{"formula": "bare Ru(0001)", "case": "surface Ru atom (bonded to 9 Ru, and to Ti of the adsorbate; level with the adsorbate-free surface's top heavy atom; one of 2 alike) beside the adsorbed product of the step Ti(NMe2)3* → Ti(NMe2)2* + NMe2* (earlier: Ti(NMe2)4 dissociates at its bond to NMe2), coverage 0.99 per nm²", "xc": "RPBE ΔSCF on r2SCAN+rVV10 geometries", "remark": "its lab check passed, but had no case like this; the product may have lower forms", "Ru 3d5/2 BE (vs. EF, one-point calibration to experiment) [eV]": 279.58, "Ru 3d5/2 BE shift from the substrate signal [eV]": -0.41}
{"formula": "wurtzite-structure (B4) CoO(0001) with 5.7 bridging OH per nm², standing in for the native oxide of cobalt", "case": "reaction O-H* + Hf(NMe2)4 → O-Hf(NMe2)3* + HNMe2 (Hf(NMe2)4 = tetrakis(dimethylamido)hafnium) at a full inhibitor layer of acetylacetone (enol) (bound by Hacac + OH* → C5H7O2* + H2O; 2.8 per nm²), 1.40 nm² cell, gas at 10 Pa", "xc": "transition-state theory on rev-vdW-DF2//r2SCAN+rVV10", "remark": "not checked against measurements; from a constrained structure, not a true saddle; the true top may be higher; this method nearly closes the oxide's gap; with estimated vibrations", "log10(r_net / s⁻¹) per site at 150 °C, competing reactions neglected": -17.6, "log10(r_net / s⁻¹) per site at 250 °C, competing reactions neglected": -15.3, "log10(r_net / s⁻¹) per site at 350 °C, competing reactions neglected": -13.7}
{"formula": "hydrogen interstitial in low-density a-InGaZnO4 with a density of 5.53 g cm⁻³", "case": "charge -1, as a hydroxyl whose O is bonded to Zn at 2.02 Å, Zn at 2.06 Å, Zn at 2.10 Å, with the next O 2.63 Å from H", "xc": "DFT (r2SCAN)", "remark": "a learned potential made the glass; this method's wavenumbers just missed their lab check", "O-H stretching frequency in the harmonic approximation [cm⁻¹]": 3644, "O-H bond length [Å]": 0.972, "Bader charge on H [e]": 0.59}
{"formula": "amorphous Si3N4 with surface densities of 4.3 NH2 and 4.3 NH per nm²", "case": "reaction N-H* + MoCl5 → N-MoCl4* + HCl, 1.16 nm² cell, gas at 10 Pa", "xc": "transition-state theory on rev-vdW-DF2//r2SCAN+rVV10", "remark": "this method missed its lab check on sticking probabilities; includes a surface proton's move; its edge-sharing tetrahedra may be unusually reactive; one patch of a glass that a learned potential made; the slab has a lower form", "Ea(from adsorbed state, 250 °C) in the Arrhenius rate law [eV]": 1.39, "log k (base 10, k in s⁻¹) for the surface reaction from the adsorbed state at 250 °C": -1.0}
{"formula": "hydroxylated α-Al2O3 (0001) facet with bridge-bonded OH at a surface concentration of 15.3/nm²", "case": "N atom (in C4H12NSi; bonded to H, C and Si; accepting an H bond from O) of the adsorbed product of the step O-H* + SiH2(NHtBu)2 → O-SiH2(NHtBu)* + tBuNH2, coverage 0.73 per nm²", "xc": "HSE06 ΔSCF on r2SCAN+rVV10 geometries", "remark": "not checked against measurements; the product may have lower forms", "core-level N 1s binding-energy shift (relative to N bonded to H, C and Si in gaseous SiH2(NHtBu)2) [eV]": -0.85}
{"formula": "wurtzite ZnO", "sg": "P63mc", "case": "Au on Zn's site, charge -1, Au relaxed off the site, no free-carrier scattering, 1e20 defects/cm³", "xc": "PBEsol (partly with r2SCAN force constants) + T-matrix and Boltzmann transport", "remark": "the same calculation in r2SCAN missed its lab check on dopants that give free carriers; the defect's scattering is probably a little low", "average inverse relaxation time for phonon-defect scattering at 1.5 THz (force-constant change ΔK only) [ns⁻¹]": 4.3, "average inverse relaxation time for phonon-defect scattering at 2 THz (force-constant change ΔK only) [ns⁻¹]": 31, "average inverse relaxation time for phonon-defect scattering at 3 THz (force-constant change ΔK only) [ns⁻¹]": 61, "average inverse relaxation time for phonon-defect scattering at 4 THz (force-constant change ΔK only) [ns⁻¹]": 63}
{"formula": "Y-doped β-Ga2O3 (C2/m, 4.17% of Ga sites substituted, 1.6×10²¹ cm⁻³)", "case": "periodic array of neutral dopants, site beside 6 O, at the undoped r2SCAN lattice, site symmetry m, no spin-orbit coupling", "xc": "DFT (r2SCAN)", "remark": "the same calculation in HSE06 missed its lab check", "theoretical doping-induced band gap change between the host-like band edges [eV]": 0.167}
{"formula": "Ti/1H-MoSe2 free-standing monolayer with one Se2 double vacancy, both Se atoms of a column removed (one Ti atom)", "xc": "r2SCAN+rVV10", "remark": "not checked against measurements; leaving the opening costs more", "barrier to cross the sheet from its landing position [eV]": 2.23}
{"formula": "technetium–cadmium neutral-atom pair in isolation", "case": "lowest electronic state found, spin-unrestricted", "xc": "scalar-relativistic r2SCAN", "⟨S²⟩ at 0.35 Å": 8.76, "⟨S²⟩ at 0.4 Å": 3.78, "⟨S²⟩ at 0.45 Å": 3.86, "⟨S²⟩ at 0.5 Å": 8.82, "⟨S²⟩ at 0.6 Å": 0.78, "⟨S²⟩ at 0.7 Å": 0.77}
{"formula": "amorphous In-Ga-Zn-O (In:Ga:Zn = 2:1:3)", "case": "In atom (bonded to 5 O; to 4 O without the defect; 2.72 Å from the defect) at interstitial H (charge -1; as a hydroxyl; nearest metals Zn at 2.4 Å, Zn at 2.6 Å, In at 2.7 Å, In at 2.7 Å and Zn at 2.8 Å)", "xc": "LAK on r2SCAN geometries", "remark": "such values missed their lab check, which had only other elements; a learned potential made the glass; it may ionize in a larger cell; metals trap two of the electrons, and in HSE06 such forms are almost never as stable as charge +1; includes a lasting rearrangement of the glass", "C_Q(¹¹⁵In) [MHz]": -267}
{"formula": "gas-phase dissociative electron attachment e⁻ + In(vinyl)3 → In(vinyl)2 + C2H3⁻", "xc": "CCSD(T)//ωB97X-D3(BJ)", "remark": "not checked against measurements", "thermochemical threshold Eth(0 K) [eV]": 2.47}
{"formula": "SrPd3O4", "sg": "Pm-3n", "case": "r2SCAN structure", "xc": "DFT (PBEsol)", "remark": "it has a gap, or nearly one, in some functional, so may be no metal", "ρ₀λ figure of merit in the constant-mean-free-path approximation [×10⁻¹⁶ Ω m²]": 91.7}
{"formula": "a-SiO2 with 4.1 surface OH sites per nm²", "case": "band of the O-H stretch of hydrogen-bonded OH bonded to Si (the higher in wavenumber of 2 such; one mode per cell) at the reacting site before the step O-H* + O-SiH3* → (O)2SiH2* + H2 (earlier: SiH3(NiPr2) binds at O-H and loses NiPr2 as HNiPr2), 1.5 nm² cell", "xc": "DFT (PBEsol)", "remark": "not checked against measurements; one small patch, and a learned potential made the glass", "out-of-plane IR intensity per cell [km/mol]": 20}
{"formula": "diamond cubic Si", "sg": "Fd-3m", "case": "N on Si's site next to interstitial O, charge 0, spin 1/2, about C1 symmetry, nucleus: Si with 4 Si at 2.35 to 2.36 Å, 3.72 Å from the atom with the most spin", "xc": "DD-PBE0 on HSE06 geometries", "net spin within the atom's Voronoi cell [electrons]": 0.036}
{"formula": "Ni(CO)4* → Ni(CO)3* + CO* on Al/Ni-terminated NiAl(110)", "xc": "rev-vdW-DF2", "remark": "this method missed its lab check", "Ea from the adsorbed reactant [eV]": 0.19, "Ea,app (from the gas-phase reactant) [eV]": -0.35}
{"formula": "Cs_i in CDO (SiCOH), CH3/Si = 2/3", "case": "charge +1, Fermi level at mid-gap, mean over cells' lowest sites", "xc": "DD-PBE0 on r2SCAN geometries", "remark": "not checked against measurements; the glass is a bond-switching model", "solution energy relative to an isolated Cs atom [eV]": -3.24}